| Crystal | Space group | System | Method | Remark | Result |
|---|---|---|---|---|---|
| zincblende gallium arsenide | F-43m | B–H defect pair (B(Ga)–H(i)), charge 0, C3v symmetry | r2SCAN meta-GGA | - | bond length r(B–H) at the defect centre (64-site cell, one-point Brillouin-zone sampling) 1.237 Å; net integrated spin magnetization 1 μ_B |
| Al2O3 on SiO2 (both amorphous) | - | Si atom (bonded to 3 O at 1.64 to 1.73 Å and 1 Al at 2.43 Å; 3.1 Å from the defect's centre; 0.4 Å into the amorphous Al2O3 from the interface) at an O vacancy with added H (charge -1; 1.2 Å into the amorphous Al2O3 from the interface) in a stack | PBEsol ΔSCF on HSE06 geometries | atoms' shifts narrowly missed their lab check; one small model of the interface; atoms move off their sites; the frozen core made Si's shifts 12% too large in test molecules | E_B(Si 2p, with defect) − E_B(Si 2p, same atom without defect) -1.63 eV; Si 2p ΔBE, initial-state part (with defect minus without, same atom) -1.18 eV; core-hole screening contribution to the Si 2p shift with respect to the same atom in the absence of the defect -0.45 eV |